{"formula": "Mo(C6H6)2 adsorbed on H-terminated Si(100)-(2×1) with one H per dimer atom", "case": "coverage 0.85 per nm², intact", "xc": "r2SCAN+rVV10", "remark": "the gap nearly closes, so it's sensitive to the cell and method", "minimum non-bonding separation of adsorbate Mo from surface H [angstrom]": 3.44, "largest Δd(Mo-C) on adsorption [angstrom]": 0.010}